Simulation summary

formula	case	method	remark	result
the aqueous cleavage of the Si-O bond of Si(C3H7)(OH)2-OSiH3 (a cluster model of a low-k film or a silane's monolayer) by water (helped by H3PO4)	3 further explicit waters, etchant at 1 mol/L, associative path	ωB97M-V/SMD//B3LYP-D4	this method missed its lab check; the change with temperature is unreliable	activation free energy at 80 °C (largest rise from the reactants or any earlier minimum) 104.3 kJ mol⁻¹; log10 of the per-bond transition state theory rate in s⁻¹ at 80 °C in 1 M etchant -2.6; activation free energy at 160 °C (largest rise from the reactants or any earlier minimum) 121.3 kJ mol⁻¹; log10 of the per-bond transition state theory rate in s⁻¹ at 160 °C in 1 M etchant -1.7
the aqueous cleavage of the Ga-O bond of Ga(OH)F(H2O)-OGa(OH)2(H2O) (a cluster model of Ga2O3) by F⁻	3 further explicit waters, etchant at 1 mol/L, a path on which the metal first binds the new group	ωB97M-V/SMD//B3LYP-D4	this method missed its lab check; the change with temperature is unreliable; the metal has fewer neighbors than in many solids, so may react far more easily than its film; the metal may hold too few waters; ωB97M-V's barriers on metals are below measured ones; forms with a further bridge, which can be much lower, were left out	activation free energy at 80 °C (largest rise from the reactants or any earlier minimum) 27.9 kJ mol⁻¹; log10 of the per-bond transition state theory rate in s⁻¹ at 80 °C in 1 M etchant 8.7
aqueous cleavage of the Si-O bond of SiF3-OPO(OH)2 (a cluster model of phosphosilicate glass) by HF with H3O⁺	3 extra explicit H2O, [preassociated etchant] = 1 M, associative mechanism	ωB97M-V/SMD//B3LYP-D4	this method missed its lab check; the change with temperature is unreliable	activation free energy at 80 °C (largest rise from the reactants or any earlier minimum) 31.3 kJ mol⁻¹; log10 of the Eyring rate constant per bond (s⁻¹) at 80 °C and 1 M preassociated etchant 8.2
reaction of H2O2 with Hf(OH)3–OHf(OH)3 (model compound for HfO2) in water that cleaves the Hf–O linkage but not the reagent's O–O bond	3 extra explicit H2O, [etchant] = 1 M, incoming ligand coordinates to the metal first	ωB97M-V/SMD//B3LYP-D4	this method missed its lab check; the change with temperature is unreliable; the metal has fewer neighbors than in many solids, so may react far more easily than its film; the metal may hold too few waters; ωB97M-V's barriers on metals are below measured ones; forms with a further bridge, which can be much lower, were left out	activation free energy at 80 °C (largest rise from the reactants or any earlier minimum) 55.7 kJ mol⁻¹; log10 of the per-bond transition state theory rate in s⁻¹ at 80 °C in 1 M etchant 4.6
aqueous cleavage of the Si-O bond of SiH2(SiH3)-OH (a cluster model of silicon) by HF2⁻	extra explicit waters: 3, etchant: 1 M, mechanism: associative	ωB97M-V/SMD//B3LYP-D4	this method missed its lab check; the change with temperature is unreliable	activation free energy at 80 °C (largest rise from the reactants or any earlier minimum) 64.9 kJ mol⁻¹; log10 of the per-bond transition state theory rate in s⁻¹ at 80 °C in 1 M etchant 3.3
Si-Br hydrolysis (aq., HF-assisted, SiH2(SiH3)-Br cluster for post-halogen-etch Si)	extra explicit waters: 3, etchant: 1 M, mechanism: associative	ωB97M-V/SMD//B3LYP-D4	this method missed its lab check; the change with temperature is unreliable; rough, as its top isn't a saddle	activation free energy at 80 °C (largest rise from the reactants or any earlier minimum, on or off the pathway) 45.7 kJ mol⁻¹; log10 of the per-bond transition state theory rate in s⁻¹ at 80 °C in 1 M etchant 6.1
the aqueous cleavage of the Si-N bond of Si(NH2)3-N(SiH3)2 (a cluster model of silicon nitride) by F⁻	3 further explicit waters, etchant at 1 mol/L, associative path	ωB97M-V/SMD//B3LYP-D4	this method missed its lab check; the change with temperature is unreliable; ωB97M-V's Si-N barriers are far below those from measured etch rates	activation free energy at 80 °C (largest rise from the reactants or any earlier minimum) 97.3 kJ mol⁻¹; log10 of the per-bond transition state theory rate in s⁻¹ at 80 °C in 1 M etchant -1.5
aqueous cleavage of the Si-O bond of Si(OH)3-OH by F⁻ with NH4⁺	3 extra explicit H2O, [preassociated etchant] = 1 M, associative mechanism	ωB97M-V/SMD//B3LYP-D4	this method missed its lab check; the change with temperature is unreliable	activation free energy at 80 °C (largest rise from the reactants or any earlier minimum) 60.6 kJ mol⁻¹; log10 of the Eyring rate constant per bond (s⁻¹) at 80 °C and 1 M preassociated etchant 3.9
aqueous cleavage of the Si-O bond of Si(OSiH3)2(SiH3)-OSiH3 (a cluster model of silicon's native oxide) by acid hydrolysis with H3O⁺	extra explicit waters: 3, etchant: 1 M, mechanism: associative	ωB97M-V/SMD//B3LYP-D4	this method missed its lab check; the change with temperature is unreliable; probably too high, as the hydronium must stay beside the bond	activation free energy at 80 °C (largest rise from the reactants or any earlier minimum) 108.6 kJ mol⁻¹; log10 of the per-bond transition state theory rate in s⁻¹ at 80 °C in 1 M etchant -3.2; activation free energy at 160 °C (largest rise from the reactants or any earlier minimum) 125.3 kJ mol⁻¹; log10 of the per-bond transition state theory rate in s⁻¹ at 160 °C in 1 M etchant -2.2
HF-mediated Si–N bond cleavage in the Si(NH2)3-NHSi(NH2)3 cluster model of SiN_x in water	extra explicit waters: 3, etchant: 1 M, mechanism: associative	ωB97M-V/SMD//B3LYP-D4	this method missed its lab check; the change with temperature is unreliable; probably overstates the barrier, as another protonated group would leave first; ωB97M-V's Si-N barriers are far below those from measured etch rates	activation free energy at 80 °C (largest rise from the reactants or any earlier minimum) 53.4 kJ mol⁻¹; log10 of the per-bond transition state theory rate in s⁻¹ at 80 °C in 1 M etchant 5.0
aqueous oxidation of the Si-B bond of SiH2(OH)-BH3⁻ (a cluster model of boron-doped silicon) by H2O2	3 additional explicit water molecules, 1 M etchant, single-step oxidation	ωB97M-V/SMD//B3LYP-D4	this method missed its lab check; the change with temperature is unreliable; B3LYP-D4 and ωB97M-V disagree, so the saddle may be misplaced; probably too high, as this functional overestimates saddles with a long O-O bond	activation free energy at 80 °C (largest rise from the reactants or any earlier minimum) 153.8 kJ mol⁻¹; log10 of the per-bond transition state theory rate in s⁻¹ at 80 °C in 1 M etchant -9.9
the aqueous cleavage of the Zn-O bond of Zn(OH)(H2O)2-OIn(OH)2(H2O) (a cluster model of an oxide of In, Ga, Zn or Sn, such as IGZO or ITO) by acid hydrolysis with H3O⁺	3 further explicit waters, etchant at 1 mol/L, hydrolysis	ωB97M-V/SMD//B3LYP-D4	this method missed its lab check; the change with temperature is unreliable; the metal has fewer neighbors than in many solids, so may react far more easily than its film; the metal may hold too few waters; ωB97M-V's barriers on metals are below measured ones; forms with a further bridge, which can be much lower, were left out	activation free energy at 80 °C (largest rise from the reactants or any earlier minimum) 33.3 kJ mol⁻¹; log10 of the per-bond transition state theory rate in s⁻¹ at 80 °C in 1 M etchant 7.9; activation free energy at 160 °C (largest rise from the reactants or any earlier minimum) 35.4 kJ mol⁻¹; log10 of the per-bond transition state theory rate in s⁻¹ at 160 °C in 1 M etchant 8.7
hydrolytic Si–C scission aided by NH3(aq) in the Si(OSiH3)3-CH3 cluster representing a low-k SiCOH dielectric	extra explicit waters: 3, etchant: 1 M, mechanism: associative	ωB97M-V/SMD//B3LYP-D4	this method missed its lab check; the change with temperature is unreliable	activation free energy at 80 °C (largest rise from the reactants or any earlier minimum) 181.7 kJ mol⁻¹; log10 of the per-bond transition state theory rate in s⁻¹ at 80 °C in 1 M etchant -14.0
oxidation of the Ge–Si bond in the SiGe cluster model GeH(GeH3)2-SiH3 by HO2⁻ in water	3 extra explicit H2O, [etchant] = 1 M, multistep oxidation pathway	ωB97M-V/SMD//B3LYP-D4	this method missed its lab check; the change with temperature is unreliable; ωB97M-V's barriers for Ge and SiGe are far above those from measured etch rates	activation free energy at 80 °C (largest rise from the reactants or any earlier minimum) 55.4 kJ mol⁻¹; log10 of the per-bond transition state theory rate in s⁻¹ at 80 °C in 1 M etchant 4.7
HF-mediated Ga–O bond scission in the Ga2O3 model cluster Ga(OH)F(H2O)-OGa(OH)2(H2O) in water	3 extra explicit H2O, [etchant] = 1 M, incoming ligand coordinates to the metal first	ωB97M-V/SMD//B3LYP-D4	this method missed its lab check; the change with temperature is unreliable; the metal has fewer neighbors than in many solids, so may react far more easily than its film; the metal may hold too few waters; ωB97M-V's barriers on metals are below measured ones; forms with a further bridge, which can be much lower, were left out	activation free energy at 80 °C (largest rise from the reactants or any earlier minimum) 42.2 kJ mol⁻¹; log10 of the per-bond transition state theory rate in s⁻¹ at 80 °C in 1 M etchant 6.6
HF-mediated Si–Ge bond scission in the SiGe model cluster Si(SiH3)2(OH)-GeH3 in water	extra explicit waters: 3, etchant: 1 M, mechanism: associative	ωB97M-V/SMD//B3LYP-D4	this method missed its lab check; the change with temperature is unreliable; ωB97M-V's barriers for Ge and SiGe are far above those from measured etch rates	activation free energy at 80 °C (largest rise from the reactants or any earlier minimum) 83.1 kJ mol⁻¹; log10 of the per-bond transition state theory rate in s⁻¹ at 80 °C in 1 M etchant 0.6
WO2(OH)–OWO2OH + H2O (aqueous W–O cleavage, WO3 cluster model)	+3 explicit H2O, pure H2O, hydrolysis	ωB97M-V/SMD//B3LYP-D4	this method missed its lab check; the change with temperature is unreliable; the metal has fewer neighbors than in many solids, so may react far more easily than its film; the metal may hold too few waters; ωB97M-V's barriers on metals are below measured ones; forms with a further bridge, which can be much lower, were left out	activation free energy at 80 °C (largest rise from the reactants or any earlier minimum) 53.4 kJ mol⁻¹; decadic logarithm of the Eyring–Polanyi rate per bond in s⁻¹ at 80 °C in neat water 5.0; activation free energy at 160 °C (largest rise from the reactants or any earlier minimum) 55.7 kJ mol⁻¹; decadic logarithm of the Eyring–Polanyi rate per bond in s⁻¹ at 160 °C in neat water 6.2
the aqueous cleavage of the Si-N bond of Si(NHSiH3)(OH)2-NHSiH3 (a cluster model of silicon nitride) by HF2⁻	3 further explicit waters, etchant at 1 mol/L, associative path	ωB97M-V/SMD//B3LYP-D4	this method missed its lab check; the change with temperature is unreliable; ωB97M-V's Si-N barriers are far below those from measured etch rates	activation free energy at 80 °C (largest rise from the reactants or any earlier minimum) 66.1 kJ mol⁻¹; log10 of the per-bond transition state theory rate in s⁻¹ at 80 °C in 1 M etchant 3.1
aqueous cleavage of the Hf-O bond of Hf(OH)3-OAl(OH)2(H2O) (a cluster model of doped or mixed HfO2) by acid hydrolysis with H3O⁺	3 extra explicit H2O, [etchant] = 1 M, hydrolysis pathway	ωB97M-V/SMD//B3LYP-D4	this method missed its lab check; the change with temperature is unreliable; the metal has fewer neighbors than in many solids, so may react far more easily than its film; the metal may hold too few waters; ωB97M-V's barriers on metals are below measured ones; forms with a further bridge, which can be much lower, were left out	activation free energy at 80 °C (largest rise from the reactants or any earlier minimum) 45.7 kJ mol⁻¹; log10 of the per-bond transition state theory rate in s⁻¹ at 80 °C in 1 M etchant 6.1; activation free energy at 160 °C (largest rise from the reactants or any earlier minimum) 48.1 kJ mol⁻¹; log10 of the per-bond transition state theory rate in s⁻¹ at 160 °C in 1 M etchant 7.2
NH3-mediated Si–O bond scission in the SiO2 model cluster SiF3-OSiH3 in water	extra explicit waters: 3, etchant: 1 M, mechanism: associative	ωB97M-V/SMD//B3LYP-D4	this method missed its lab check; the change with temperature is unreliable	activation free energy at 80 °C (largest rise from the reactants or any earlier minimum, on or off the pathway) 74.2 kJ mol⁻¹; log10 of the per-bond transition state theory rate in s⁻¹ at 80 °C in 1 M etchant 1.9
the aqueous cleavage of the Si-C bond of SiF3-CH3 (a cluster model of a low-k organosilicate) by OH⁻	2 further explicit waters, etchant at 1 mol/L, associative path	ωB97M-V/SMD//B3LYP-D4	this method missed its lab check; the change with temperature is unreliable	activation free energy at 80 °C (largest rise from the reactants or any earlier minimum) 143.0 kJ mol⁻¹; log10 of the per-bond transition state theory rate in s⁻¹ at 80 °C in 1 M etchant -8.3
H3O⁺-mediated Ge–O bond hydrolysis in GeH2(SiH3)–OH (SiGe cluster model) in aqueous solution	extra explicit waters: 3, etchant: 1 M, mechanism: associative	ωB97M-V/SMD//B3LYP-D4	this method missed its lab check; the change with temperature is unreliable	activation free energy at 80 °C (largest rise from the reactants or any earlier minimum) 42.6 kJ mol⁻¹; log10 of the per-bond transition state theory rate in s⁻¹ at 80 °C in 1 M etchant 6.6; activation free energy at 160 °C (largest rise from the reactants or any earlier minimum) 57.4 kJ mol⁻¹; log10 of the per-bond transition state theory rate in s⁻¹ at 160 °C in 1 M etchant 6.0
Hf silicate Hf-O bond cleavage by HF (HfF3-OSi(OH)3 cluster, water as solvent)	3 extra explicit H2O, [etchant] = 1 M, incoming ligand coordinates to the metal first	ωB97M-V/SMD//B3LYP-D4	this method missed its lab check; the change with temperature is unreliable; the metal has fewer neighbors than in many solids, so may react far more easily than its film; the metal may hold too few waters; ωB97M-V's barriers on metals are below measured ones; forms with a further bridge, which can be much lower, were left out	activation free energy at 80 °C (largest rise from the reactants or any earlier minimum) 36.0 kJ mol⁻¹; log10 of the per-bond transition state theory rate in s⁻¹ at 80 °C in 1 M etchant 7.5
the aqueous cleavage of the Si-Si bond of SiH2(SiH3)-SiH3 (a cluster model of silicon) by water (helped by H3PO4)	3 further explicit waters, etchant at 1 mol/L, direct path with no adduct	ωB97M-V/SMD//B3LYP-D4	this method missed its lab check; the change with temperature is unreliable	activation free energy at 80 °C (largest rise from the reactants or any earlier minimum) 153.0 kJ mol⁻¹; log10 of the per-bond transition state theory rate in s⁻¹ at 80 °C in 1 M etchant -9.8; activation free energy at 160 °C (largest rise from the reactants or any earlier minimum) 167.8 kJ mol⁻¹; log10 of the per-bond transition state theory rate in s⁻¹ at 160 °C in 1 M etchant -7.3